Simulation summary

Formula  Symmetry  System  Functional  Result
SeTeZr  I212121  +0.5% uniaxial deformation along [010]  M06-2X  onset of strong absorption (10 per μm) 4.252 eV; reflectance at 589 nm 15.99 %; refractive index at 589 nm 2.333; extinction coefficient at 589 nm 0.000; refractive index at 193 nm 2.165; extinction coefficient at 193 nm 1.651
Sc2GaSb  Cmcm  -  DFT (PBEsol)  density of states within about 0.2 eV of the Fermi level 0.520 states/eV per atom; shear modulus (Hill average) 39.50 GPa; Young's modulus (Hill average) 100.3 GPa; Poisson's ratio (Hill average) 0.270; longitudinal speed of sound in a polycrystal 4.853 km/s; transverse speed of sound in a polycrystal 2.726 km/s
Pt3Cu5  Cmmm  -  EAM (force field)  shear modulus (Hill average) 45.39 GPa; Young's modulus (Hill average) 125.0 GPa; Poisson's ratio (Hill average) 0.376; longitudinal speed of sound in a polycrystal 3.872 km/s; transverse speed of sound in a polycrystal 1.724 km/s; elastic Debye temperature 251.1 K
TaCoPd6  P-6m2  -  r2SCAN meta-GGA  formation energy -0.25 eV per atom
SnTeS4  P-1  -  rev-vdW-DF2  calculated band gap 0.47 eV
Zr2MnIn  P4/mmm  -  vdW-DF2  formation energy -0.16 eV per atom
Ni4In  Imma  -  r2SCAN meta-GGA  density 9.408 g/cm³; mean distance to the nearest neighbour 2.437 Å; lattice constant a 3.925 Å; lattice constant b 5.172 Å; lattice constant c 12.16 Å; mean distance from the Ni site to its first shell of neighbours 2.584 Å
Au8In  I4/mmm  -  DFT-LDA  formation energy -0.07 eV per atom